Computed values

We ran r2SCAN on Chevrel-phase BiMo6Se8 and found that its volume is 21 Å³/atom.
We ran r2SCAN on Y4MnS7 (Cm, no. 8) and found that its Curie Weiss temperature is -34 K. Experimentally, Y4MnS7 (monoclinic, Y5S7 type, C2/m) has a Curie-Weiss temperature of -20 K (magnetic susceptibility).
When MgCuGe (P4/nmm, no. 129) is calculated with r2SCAN, the shear modulus is 40.4 GPa, the Young's modulus is 104 GPa, the Poisson ratio is 0.29, the density is 5.43 g/cm³, the hydrostatic bulk modulus is 82.6 GPa and the universal anisotropy index is 0.09.
We ran r2SCAN+rVV10 shifted to the HSE06 gap on Na2YInBr6 (R3, no. 146) and found that its onset of direct absorption at 1 per μm is 4.16 eV, its calculated onset above band gap is 0.09 eV, its onset of direct absorption at 10 per μm is 4.17 eV, its direct absorption at 589 nm is 0.00 per μm and its efficiency of an ideal solar cell 0.5 μm thick by direct absorption is 0.0 %.
When MgIn6Bi (C2/m) is calculated with r2SCAN, the states at the Fermi level per eV per atom of its element (In 5s) is 0.097, the states at the Fermi level per eV per atom of its element (In 5p) is 0.31, the states at the Fermi level per eV per atom of its element (Bi 6s) is 0.044 and the states at the Fermi level per eV per atom of its element (Bi 6p) is 0.38.
We ran r2SCAN on LiTlNd2Mo4O16 (C2/c) and found that its formation energy is -2.5 eV/atom.
We ran r2SCAN on U3Pt3Sn4 (I-43d, no. 220) and found that its electrons per atom (filled shells, Sn 5s) is 1.3, its band centre from the Fermi level (filled shells, Sn 5s) is -7.38 eV, its electrons per atom (filled shells, Sn 5p) is 2.5 and its band centre from the Fermi level (filled shells, Sn 5p) is -2.67 eV.
When CsScP2Se7 (C2) is calculated with r2SCAN+rVV10, the volume is 29 Å³/atom.